Computed values

When Ca₄As₂HI (space group R3̄m, no. 166) is calculated with DFT (LDA), the mean electron mass is 0.58 m_e.

When ZnBeS₂ (space group Pmn2₁, no. 31) is calculated with SG4, the mean electron mass is 0.39 m_e.

We ran rMS-RPBEl on PbSWO₆ (space group P3, no. 143) and found that its mean electron mass is 1.17 m_e.

When La₂O₂Te (space group P3̄m1, no. 164) is calculated with DFT (r2SCAN), the mean electron mass is 0.71 m_e.

When Sn₂CdBeAs₄ (space group I4̄, no. 82) is calculated with hybrid DFT (HSE06), the mean electron mass is 0.06 m_e.

We ran GLLB-SC on Zn₂MgSrH₄F₄ (space group Cmmm, no. 65) and found that its mean electron mass is 0.46 m_e.

We ran LAK on Ta₂BaO₆ (space group Pbam, no. 55) and found that its mean electron mass is 3.30 m_e.

When AlScLa₂O₆ (space group P6̄m2, no. 187) is calculated with DFT-PBEsol, the mean electron mass is 0.57 m_e.

We ran DFT-PBEsol on Sc₄Se₅S (space group Fdd2, no. 43) (remark: doubtful) and found that its mean electron mass is 0.36 m_e.

We ran DFT (LDA) on Al₅P₄Sb (space group I4̄, no. 82) (remark: doubtful) and found that its mean electron mass is 0.32 m_e.

We ran optPBE-vdW on VZrBr₆ (space group P3̄1m, no. 162) (remark: doubtful) and found that its mean electron mass is 0.87 m_e.

When TiSiC₂ (space group Pmc2₁, no. 26) is calculated with DFT (r2SCAN), the mean electron mass is 0.95 m_e.

When Zn₃CdMgO₅ (space group Imm2, no. 44) is calculated with DFT-PBEsol, the mean electron mass is 0.15 m_e.

We ran PBEsol+D3 on HgCdMg₂Te₄ (space group I4̄, no. 82) and found that its mean electron mass is 0.11 m_e.

When Al₄SiO₈ (space group C2/m, no. 12) is calculated with DFT-PBEsol, the mean electron mass is 0.40 m_e.

When TlK₂PO₄ (space group Imm2, no. 44) is calculated with r2SCAN+D3(BJ)-ATM (remark: doubtful), the mean electron mass is 1.12 m_e.

When CdRb₂F₂Cl₂ (space group I4/mmm, no. 139) is calculated with AM05, the mean electron mass is 0.49 m_e.

When Sr₅N₂S₂ (space group C2/m, no. 12) is calculated with r2SCAN+SOC, the mean electron mass is 0.32 m_e.

When Au₃Rb₂CsAs₂ (space group R3̄m, no. 166) is calculated with DFT (LDA), the mean electron mass is 0.15 m_e.

We ran r2SCAN+rVV10 on Si₂GeSSe₅ (space group P3m1, no. 156) and found that its mean electron mass is 0.36 m_e.

When CaSrRa₂Br₈ (space group C2/m, no. 12) is calculated with SG4, the mean electron mass is 0.31 m_e.

We ran vdW-DF2 on VLi₂NaS₂Se₂ (space group Cmm2, no. 35) and found that its mean electron mass is 2.11 m_e.

When Pb₂Cd₂SSe₃ (space group P3m1, no. 156) is calculated with TASK, the mean electron mass is 0.68 m_e.

We ran HISS on RhAgS₂ (space group R3̄m, no. 166) and found that its mean electron mass is 0.34 m_e.

When AlKSe₂O₈ (space group C2/m, no. 12) is calculated with DFT-PBEsol, the mean electron mass is 0.61 m_e.

We ran DFT-PBEsol on HfSi₃C₄ (space group Amm2, no. 38) and found that its mean electron mass is 0.44 m_e.

We ran optB88-vdW on Al₂PbS₄ (space group I422, no. 97) and found that its mean electron mass is 0.31 m_e.

We ran DFT (r2SCAN) on AgKO₂ (space group C2/m, no. 12) and found that its mean electron mass is 0.89 m_e.

When HgAlSI (space group P3m1) is calculated with DFT-PBEsol (remark: doubtful: it relaxed to a cell whose proportions differ from the given one's by over 8%), the mean electron mass is 0.23 m_e.

When Ba₂AsTaO₆ (space group Fm3̄m, no. 225) is calculated with OFR2, the mean electron mass is 0.65 m_e.

We ran HLE17 on Cu2MgGeSe4 (space group I-4) and found that its mean electron mass is 0.16 m_e.

When Tl₂ZnSe₄ (space group I4̄2m, no. 121) is calculated with r2SCAN+rVV10, the mean electron mass is 0.06 m_e.